DFT results

Σ5 (210)[001] symmetric tilt grain boundary in fcc Cu, pulled along its normal at 0 K with the lateral lattice held, 30-site bicrystal 3.6 Å across at its narrowest with boundaries 12 Å apart, 450 eV cutoff, strain counted from the clean bicrystal's length by r2SCAN => distance between the Cu-Cu neighbours that the load stretches most (at 0% strain) 2.66 Å, largest void radius at 0% strain (measured to the nearest nucleus) 2.0 Å